First-principles data

We ran r2SCAN ΔSCF on r2SCAN+rVV10 geometries on a surface Ru atom (bonded to H, 6 Al and 4 Ru, and to Si of the adsorbate; 0.2 Å above the adsorbate-free surface's top heavy atom) beside intact adsorbed SiH3 on bare, unpassivated (110) RuAl (coverage 1.00 per nm²) (remark: its lab check passed, but had no case like this; partly dissociated, with a bond stretched by over 18%; at best metastable, as a reacted form is lower) and found that its core-level Ru 3d5/2 binding-energy shift (relative to the substrate's own line) is 0.31 eV, its initial-state part of the Ru 3d5/2 shift (relative to the substrate's own line) is 0.31 eV and its final-state (screening) part of the Ru 3d5/2 shift (relative to the substrate's own line) is 0.00 eV.